Calculated properties

When monolayer CuAlP₂Se₆ with a CuInP₂S₆-type structure (PE phase, fixed FE cell) is calculated with HSE06 on r2SCAN+rVV10 geometries (remark: not checked against measurements; rough at this method's coarser settings), the energy difference ΔE vs. the polar structure is 47.78 meV per 10-atom cell. We ran r²SCAN on monolayer CuGaP₂Se₆ with a CuInP₂S₆-type structure (without the polar distortion, at its own equilibrium lattice) (remark: not checked against measurements) and found that its energy difference ΔE vs. the polar structure is 123.19 meV per 10-atom cell. When monolayer AgInP₂Se₆ with a CuInP₂S₆-type structure (without the polar distortion, at its own equilibrium lattice) is calculated with GGA-PBEsol (remark: not checked against measurements; it has no polar well), the energy difference ΔE vs. the polar structure is 0.0 meV per 10-atom cell. We ran r²SCAN on monolayer CuInP₂Se₆ with a CuInP₂S₆-type structure (+4% biaxial strain, nonpolar reference structure in the polar cell) (remark: not checked against measurements) and found that its energy difference ΔE vs. the polar structure is 291.52 meV per 10-atom cell.